Computed values

[vdW-DF3-opt1] VSn (space group I4/mmm): calculated bandgap = 0.00 eV
[r2SCAN meta-GGA] trigonal Ga3PSb2 (space group P3m1, trigonal): calculated bandgap = 0.00 eV